Computed values

- MnNi₄ (Immm): r2SCAN+SOC μ_orb of Mn (spins ∥ b) 0.014 μB, orbital moment μL of Mn for spins parallel to the a axis 0.018 μB
- Fe₂Co₂Al₇ (C2/m): r2SCAN+SOC μ_orb of Fe (spins ∥ b) 0.045 μB, m_orb(Fe) for M ∥ [1 0 0.31] 0.052 μB, m_orb(Co) for M ∥ [1 0 0.31] 0.040 μB
- Fe₂(C₂O₄)(HPO₄)₂·2H₂O (P-1): r2SCAN+SOC m_orb(Fe) for M ∥ [1 0.59 −0.32] 0.015 μB, m_orb(Fe) for M ∥ [1 −0.32 0.44] 0.014 μB
- TiFeCuGa (F-43m): r2SCAN+SOC iron orbital moment m_orb for S ∥ c 0.033 μB, orbital moment μL of Fe for spins parallel to the a axis 0.036 μB